DFT results

Within LDA, BaHBrCl [Pm] (biaxial ε∥ = -0.5%, (001) plane) is found to have a calculated band gap of 4.7 eV.